Within PBEsol, LiRhSe2 (No. 166) is found to have an E_form of -0.7 eV/atom.
Within vdW-DF-cx, WAlSe4 (No. 65) is found to have an E_form of -0.3 eV/atom.